DFT results

Task: estimate the LDA result for Pb4Te3S (Pm-3m) (remark: doubtful: the cell and its end members may not have kept one structure).
Answer: E_mix (ref. PbS and PbTe, both Fm-3m) 62.14 meV atom⁻¹

Task: estimate the r²SCAN result for Pb2TeS (P4/mmm) (remark: doubtful: the cell and its end members may not have kept one structure).
Answer: E_mix (ref. PbS and PbTe, both Fm-3m) 90.85 meV atom⁻¹